With r2SCAN, we obtain for MnCr2Se3S in Cm a Pugh's ratio B/G of 1.71, a v_l of 4.72 km/s, a transverse sound velocity of 2.71 km/s, an average elastic wave velocity v_m of 3.01 km/s, a Debye characteristic temperature of 331 K and a κ_L,min of 0.77 W/m-K.
Calculations on BaPd2In5 in No. 71 with r2SCAN (remark: metallic, and in good metals electrons carry most of the heat) yield a Pugh's ratio B/G of 1.98, a v_l of 3.62 km/s, a transverse sound velocity of 1.99 km/s, an average elastic wave velocity v_m of 2.22 km/s, a Debye characteristic temperature of 227 K and a κ_L,min of 0.50 W/m-K.
Calculations on La2NiPdN in No. 123 with r2SCAN (remark: metallic, and in good metals electrons carry most of the heat) yield a Pugh's ratio B/G of 3.01, a v_l of 4.41 km/s, a transverse sound velocity of 2.12 km/s, an average elastic wave velocity v_m of 2.38 km/s, a Debye characteristic temperature of 262 K and a κ_L,min of 0.66 W/m-K.
Calculations on CaPd2In7 in No. 139 with r2SCAN (remark: metallic, and in good metals electrons carry most of the heat) yield a Pugh's ratio B/G of 2.16, a v_l of 3.73 km/s, a transverse sound velocity of 1.99 km/s, an average elastic wave velocity v_m of 2.23 km/s, a Debye characteristic temperature of 233 K and a κ_L,min of 0.53 W/m-K.
With r2SCAN, we obtain for KHf2(PO4)3 in No. 167 a Pugh's ratio B/G of 2.42, a v_l of 6.83 km/s, a transverse sound velocity of 3.52 km/s, an average elastic wave velocity v_m of 3.95 km/s, a Debye characteristic temperature of 481 K and a κ_L,min of 1.3 W/m-K.
Calculations on ZrSi64 in No. 215 with r2SCAN (remark: metallic, and in good metals electrons carry most of the heat) yield a Pugh's ratio B/G of 1.64, a v_l of 8.51 km/s, a transverse sound velocity of 4.94 km/s, an average elastic wave velocity v_m of 5.48 km/s, a Debye characteristic temperature of 600 K and a κ_L,min of 1.4 W/m-K.
With r2SCAN+rVV10, we obtain for MoSb in No. 129 (remark: metallic, and in good metals electrons carry most of the heat) a Pugh's ratio B/G of 1.77, a v_l of 3.73 km/s, a transverse sound velocity of 2.12 km/s, an average elastic wave velocity v_m of 2.35 km/s, a Debye characteristic temperature of 254 K and a κ_L,min of 0.58 W/m-K.
With r2SCAN, we obtain for ScTi3Zn4 in No. 123 (remark: metallic, and in good metals electrons carry most of the heat) a Pugh's ratio B/G of 1.95, a v_l of 5.50 km/s, a transverse sound velocity of 3.04 km/s, an average elastic wave velocity v_m of 3.38 km/s, a Debye characteristic temperature of 398 K and a κ_L,min of 1.0 W/m-K.
Calculations on Sc2Ir5SiB2 in No. 127 with r2SCAN (remark: metallic, and in good metals electrons carry most of the heat) yield a Pugh's ratio B/G of 1.96, a v_l of 5.66 km/s, a transverse sound velocity of 3.12 km/s, an average elastic wave velocity v_m of 3.47 km/s, a Debye characteristic temperature of 439 K and a κ_L,min of 1.2 W/m-K.
With r2SCAN, we obtain for CaInGa3 in No. 31 (remark: metallic, and in good metals electrons carry most of the heat) a Pugh's ratio B/G of 1.65, a v_l of 4.23 km/s, a transverse sound velocity of 2.45 km/s, an average elastic wave velocity v_m of 2.72 km/s, a Debye characteristic temperature of 288 K and a κ_L,min of 0.64 W/m-K.
Calculations on Ta2Cr3Co in No. 166 with r2SCAN (remark: metallic, and in good metals electrons carry most of the heat) yield a Pugh's ratio B/G of 2.77, a v_l of 5.45 km/s, a transverse sound velocity of 2.69 km/s, an average elastic wave velocity v_m of 3.02 km/s, a Debye characteristic temperature of 378 K and a κ_L,min of 1.1 W/m-K.
Calculations on quadruple perovskite CeCu3Mn4O12 with r2SCAN+U (remark: metallic, and in good metals electrons carry most of the heat) yield a Pugh's ratio B/G of 2.44, a v_l of 7.25 km/s, a transverse sound velocity of 3.73 km/s, an average elastic wave velocity v_m of 4.17 km/s, a Debye characteristic temperature of 580 K and a κ_L,min of 1.8 W/m-K.
Calculations on BaScPd in No. 129 with r2SCAN (remark: metallic, and in good metals electrons carry most of the heat) yield a Pugh's ratio B/G of 2.64, a v_l of 2.24 km/s, a transverse sound velocity of 1.12 km/s, an average elastic wave velocity v_m of 1.26 km/s, a Debye characteristic temperature of 117 K and a κ_L,min of 0.24 W/m-K.
Calculations on LaPdF6 in No. 2 with r2SCAN yield a Pugh's ratio B/G of 1.91, a v_l of 3.88 km/s, a transverse sound velocity of 2.16 km/s, an average elastic wave velocity v_m of 2.40 km/s, a Debye characteristic temperature of 300 K and a κ_L,min of 0.80 W/m-K.
Calculations on Sr2InGe2 in No. 127 with r2SCAN (remark: metallic, and in good metals electrons carry most of the heat) yield a Pugh's ratio B/G of 1.35, a v_l of 4.01 km/s, a transverse sound velocity of 2.45 km/s, an average elastic wave velocity v_m of 2.71 km/s, a Debye characteristic temperature of 267 K and a κ_L,min of 0.55 W/m-K.
With r2SCAN, we obtain for Ba2SrCu3F14 in No. 15 a Pugh's ratio B/G of 2.43, a v_l of 4.56 km/s, a transverse sound velocity of 2.35 km/s, an average elastic wave velocity v_m of 2.63 km/s, a Debye characteristic temperature of 329 K and a κ_L,min of 0.91 W/m-K.
Calculations on SrMgAgGa2 in Imm2 with r2SCAN (remark: metallic, and in good metals electrons carry most of the heat) yield a Pugh's ratio B/G of 1.86, a v_l of 4.15 km/s, a transverse sound velocity of 2.32 km/s, an average elastic wave velocity v_m of 2.59 km/s, a Debye characteristic temperature of 273 K and a κ_L,min of 0.61 W/m-K.
With r2SCAN, we obtain for Mg3Rh3Si8 in F-43m (remark: metallic, and in good metals electrons carry most of the heat) a Pugh's ratio B/G of 2.38, a v_l of 6.61 km/s, a transverse sound velocity of 3.43 km/s, an average elastic wave velocity v_m of 3.83 km/s, a Debye characteristic temperature of 452 K and a κ_L,min of 1.2 W/m-K.
Calculations on EuBi2O4Cl in P4/mmm with r2SCAN yield a Pugh's ratio B/G of 1.98, a v_l of 3.91 km/s, a transverse sound velocity of 2.15 km/s, an average elastic wave velocity v_m of 2.39 km/s, a Debye characteristic temperature of 277 K and a κ_L,min of 0.69 W/m-K.
Calculations on CsNbSBr4 in No. 5 with r2SCAN+rVV10 yield a Pugh's ratio B/G of 1.64, a v_l of 2.42 km/s, a transverse sound velocity of 1.40 km/s, an average elastic wave velocity v_m of 1.56 km/s, a Debye characteristic temperature of 145 K and a κ_L,min of 0.29 W/m-K.
Calculations on Sc3PdSe in No. 63 with r2SCAN (remark: metallic, and in good metals electrons carry most of the heat) yield a Pugh's ratio B/G of 2.25, a v_l of 5.13 km/s, a transverse sound velocity of 2.71 km/s, an average elastic wave velocity v_m of 3.03 km/s, a Debye characteristic temperature of 326 K and a κ_L,min of 0.76 W/m-K.
With r2SCAN, we obtain for Ca4Ni3C5 in No. 12 (remark: metallic, and in good metals electrons carry most of the heat) a Pugh's ratio B/G of 2.47, a v_l of 6.17 km/s, a transverse sound velocity of 3.16 km/s, an average elastic wave velocity v_m of 3.54 km/s, a Debye characteristic temperature of 423 K and a κ_L,min of 1.1 W/m-K.
With r2SCAN, we obtain for Sr6CaHf(BO3)6 in No. 148 a Pugh's ratio B/G of 1.62, a v_l of 5.32 km/s, a transverse sound velocity of 3.10 km/s, an average elastic wave velocity v_m of 3.43 km/s, a Debye characteristic temperature of 438 K and a κ_L,min of 1.2 W/m-K.
With r2SCAN, we obtain for Rb2CaP2O6 in R-3m a Pugh's ratio B/G of 1.92, a v_l of 5.80 km/s, a transverse sound velocity of 3.22 km/s, an average elastic wave velocity v_m of 3.58 km/s, a Debye characteristic temperature of 427 K and a κ_L,min of 1.1 W/m-K.